Computed values

We ran rev-vdW-DF2 on TaCl3 adsorbed on the N-terminated (10-11) surface of ε-TaN and found that its nearest-neighbour Ta_ads–N_surf distance is 2.01 Å, its minimum Ta-Ta bond length between adsorbate and surface is 2.67 Å, its nearest-neighbour Cl_ads–Ta_surf distance is 2.55 Å and its longest Ta–Cl bond in the adsorbed species is 2.49 Å.
We ran rev-vdW-DF2 on Ta(NMe2)5 adsorbed on bare TiN(100) (coverage 0.86 per nm², intact) and found that its shortest interfacial Ta-N bond, adsorbate Ta to substrate N is 2.23 Å.